Computed values

Crystal, Symmetry, Case, Method, Remark, Fermi contact hyperfine parameter a of ¹¹⁵In [MHz], b(¹¹⁵In) (A∥ = a + 2b) [MHz]
cubic indium oxide, -, "pair made of a N atom occupying an O lattice site and a Zn atom occupying an In lattice site (NO–ZnIn), charge +2, spin 1, on the In site with 6 O at a mean 2.19 Å, about C1 symmetry, nucleus: In with 5 O at 2.10 to 2.17 Å, 2.64 Å from the atom with the most spin", DD-PBE0 on HSE06 geometries, the isotropic part lacks core polarization, -7.94, 5.13
indium phosphide (InP), -, "Mn atom occupying an In lattice site (MnIn), charge -1, spin 5/2, about Td symmetry, nucleus: In with 4 P at 2.54 to 2.57 Å, 4.14 Å from the atom with the most spin, mean of 12 alike", PBEsol on HSE06 geometries, the isotropic part lacks core polarization, 28.0, 0.97
monoclinic IGZO (InGaZnO4), "P2/m, No. 10", "pair made of an O vacancy and an O vacancy (VO–VO), Ga and Zn ordered in rows, charge +1, spin 1/2, on the O site with 3 In and 1 Zn at a mean 2.12 Å and the O site with 3 In and 1 Zn at a mean 2.12 Å, about C2h symmetry, nucleus: In with 4 O at 2.17 to 2.26 Å, 3.3 Å from the atom with the most spin, mean of 2 alike", PBEsol on HSE06 geometries, this charge is never the stable one; the isotropic part lacks core polarization, -17.5, 19.1